Computed values

Q: What does DFT-r2SCAN give for tetragonal NiYSb2 (space group P4/nmm)?
A: The net magnetic moment is 0.00 μB/atom.

Q: What does DFT-PBE give for tetragonal PbEu (space group P4/mmm)?
A: The net magnetic moment is 0.00 μB/atom.